formula & symmetry & case & theory & result \\
\hline
CaCo2O6 & P-31m, #162 & ε = +2.25% along [11-20], all other strain components zero & r2SCAN+rVV10 & total magnetic moment per atom 0.4 Bohr magnetons per atom \\
β-TaNO & P21/c, #14 & - & EV93 & orientationally averaged electronic relative permittivity εr,∞ 8.255; long-wavelength index of refraction (isotropic average) 2.873 \\
ordered Sn0.375Ge0.25Si0.375 & P3m1, #156 & - & AM05 & density of states N(E) averaged over approximately EF ± 0.2 eV 0.177 states/eV per atom \\
ZnPt5 & C2/m, #12 & - & PET-MAD-S 1.6 (machine-learned potential) & B0 201 GPa \\
RbScTe2 & P63/mmc & +1.6% biaxial strain in the (0001) plane, other dimensions held & PET-OMAD-S (machine-learned potential) & elastic strain energy 3.674 meV per atom; ⟨σ∥⟩ (tension positive) 1.087 GPa \\
Ag3Cu & Pmm2, #25 & - & DFT (PBEsol) & B0 126 GPa \\
SeF4 & P21 & at 2 GPa & rev-vdW-DF2 & calculated minimum direct energy gap 4.459 eV \\
MgCd3SeTe3 & P3m1, #156 & - & HSEsol & Debye temperature from elastic wave velocities 173.6 K \\